Within r2SCAN, Chevrel-phase PbMo6Se6S2 is found to have a mass density of 6.95 g/cm^3, an energy relative to the most stable decomposition products of -16 meV atom⁻¹, a crystal binding energy relative to isolated atoms of 4.52 eV per atom and a N(EF) of 0.54 per eV per atom.
Within r²SCAN+D4, monoclinic S2Cl2·H2O (space group P21) is found to have a mass density of 1.80 g/cm^3.
Within r²SCAN+U, rhombohedral MnHfO3 (space group R-3c) is found to have a mass density of 7.67 g/cm^3.
Within r²SCAN+D4, orthorhombic GaOBr (space group Pca21) is found to have a mass density of 4.30 g/cm^3 and an energy relative to the most stable decomposition products of 5 meV atom⁻¹.
Within r²SCAN+rVV10, orthorhombic Ca3AlSb3 (space group Pnma) is found to have a mass density of 4.03 g/cm^3, an energy relative to the most stable decomposition products of 27 meV atom⁻¹ and a crystal binding energy relative to isolated atoms of 3.67 eV per atom. Experiment gives Ca3AlSb3 (orthorhombic, Pnma) a density of 4.14 g/cm³ (calculated from X-ray cell).
MgNiSn (space group F-43m) was studied in r2SCAN, where its mass density equals 6.01 g/cm^3, its crystal binding energy relative to isolated atoms equals 3.46 eV per atom and its N(EF) equals 0.50 per eV per atom.
tetragonal RhSn4 (space group I4/mmm) was studied in PBE, where its mass density equals 7.60 g/cm^3, its energy relative to the most stable decomposition products equals 66 meV atom⁻¹, its crystal binding energy relative to isolated atoms equals 3.87 eV per atom and its N(EF) equals 0.42 per eV per atom.
Within r2SCAN, YbAl2Si2 (space group P-3m1) is found to have a mass density of 4.68 g/cm^3, an energy relative to the most stable decomposition products of -34 meV atom⁻¹, a crystal binding energy relative to isolated atoms of 4.11 eV per atom and a N(EF) of 0.39 per eV per atom.